Calculated properties

At the SevenNet-l3i5 (machine-learned potential) level, Sn2OFBr in Cmme shows a volume of 21 Å³/atom.
According to PET-OMAD-S (machine-learned potential), ZnSc2Mg in Fm-3m has a volume of 20 Å³/atom.
According to LDA, CdHgGeSiP4 in I-4 has a volume of 21 Å³/atom.
According to PBEsol, Al3Y9SO2 in P-3m1 has a volume of 22 Å³/atom.
At the PET-OMat-S (machine-learned potential) level, TaRhCoZn in I-4m2 shows a volume of 14 Å³/atom.
At the r²SCAN+D3(BJ) level, Zr4HfSSe9 in Cm shows a volume of 25 Å³/atom.
At the PBEsol level, Al2CoRu in Cmmm (remark: doubtful: it relaxed to a cell whose proportions differ from the given one's by over 8%) shows a volume of 12 Å³/atom.
At the r²SCAN level, Co2NbTaP2 in Pmn2_1 shows a volume of 13 Å³/atom.
According to r²SCAN+D3(BJ), In4Se3S in Pm has a volume of 29 Å³/atom.
According to r²SCAN, Zn2Mg2Cu4Au in Imm2 has a volume of 14 Å³/atom.
According to EAM (force field), Mo2Ta5 in I4/mmm has a volume of 17 Å³/atom.
According to PBEsol, GaZnAu6Ba2 in R-3m has a volume of 24 Å³/atom.
At the PET-OMat-S (machine-learned potential) level, RhCo in P-3m1 shows a volume of 13 Å³/atom.
At the r²SCAN+D3(BJ) level, Sb2Sc2Se3Te3 in Cm shows a volume of 28 Å³/atom.
According to PBEsol, Al3Ga2NP4 in P1 has a volume of 18 Å³/atom.
According to r²SCAN, VCsS3 in P-1 (remark: doubtful) has a volume of 29 Å³/atom.